Co$_5$Pd$_2$ (Immm, No. 71), FM ordering by DFT (PBEsol) → volume 11.7 A^3/atom